First-principles data

crystal & space group & functional & total magnetic moment per atom [μB per atom] \\
\hline
NbWS4 & Pm & r2SCAN+rVV10 & 0.00 \\